DFT results

We ran HSE06-D3(BJ)//r2SCAN+rVV10 on tris(acetylacetonato)ruthenium adsorbed on a-HfO$_2$ with a surface OH coverage of 6.7 per nm² (2.39 nm² cell) (remark: not checked against measurements; one patch of a glass that a learned potential made) and found that its adsorption energy for molecular (undissociated) adsorption, negative if favourable is -1.85 eV.

When the reaction C5H9O2* → C4H9* + CO2 at a full inhibitor layer of pivalic acid (bound by tBuCOOH → C5H9O2* + ½ H2; 3.9 per nm²) on bare TiN(100) surface (1.78 nm² cell) is calculated with rev-vdW-DF2//r2SCAN+rVV10 (remark: r2SCAN+rVV10 missed its lab check on layers' densities and losses; the path was followed in a higher electronic state), the energy of reaction to the adsorbed products is 2.41 eV and the energy of desorption of the volatile product is 0.16 eV.